Simulation summary

PBEsol run on orthorhombic potassium metaantimonate in Pnma, -1.2% (100) biaxial strain finished: unit-cell parameter a = 5.661 angstrom, lattice parameter b = 7.870 angstrom, lattice parameter c = 5.573 angstrom, theoretical density = 5.587 g/cc, mean distance to the closest neighbouring atom = 2.113 angstrom, shortest bond length from Sb to its first coordination sphere = 1.973 angstrom
PBE run on hexagonal W2AlN in P63/mmc, (11-20) plane strained biaxially by -3%, remaining dimensions unchanged finished: mean density of states in a window of roughly ±0.2 eV centred on E_F = 0.490 states/eV per atom, energy relative to the unstrained structure = 45.26 meV/atom, average in-plane stress (σ_xx + σ_yy)/2 (tensile > 0) = -19.56 GPa
HSE06@PBE run on rhombohedral Ge3Si3N8 in R3, under uniaxial strain of +0.75% in the [0001] direction finished: calculated smallest direct gap = 4.653 eV
PBEsol run on orthorhombic Ga2AlNAs2 in Imm2 finished: formation energy per atom = -0.3 eV/atom
PBEsol run on tetragonal Pb4FeRuTa2O12 in I4/mmm finished: net magnetization = 0.3 μB/atom
PBEsol run on rhombohedral magnesium germanium nitride in R-3m, (0001) plane strained biaxially by +2%, remaining dimensions unchanged finished: low-frequency dielectric constant = 26
PBEsol run on GaBCO, two-dimensional crystal finished: minimum optical phonon frequency ω_min at the Γ point (imaginary modes negative) = 118.9 cm⁻¹
PBEsol run on BaSrCd4Si4 in Cm, +3% biaxial strain in the (001) plane, other dimensions held finished: energy relative to the unstrained structure = 16.39 meV/atom, average in-plane stress (σ_xx + σ_yy)/2 (tensile > 0) = 3.636 GPa